First-principles data

When the H-decorated C_O defect in the near-interface region of a-Al2O3 on bixbyite In2O3(001) (distance to interface 1: 6.2 Å, bixbyite In2O3 side) is calculated with HSE06 hybrid DFT (remark: one site in one model; includes a wider rearrangement of the stack; not checked against measurements), the binding energy (positive if bound) relative to interstitial H 7.3 Å into the bixbyite In2O3 (Fermi level at the CBM of bixbyite In2O3) is 0.72 eV.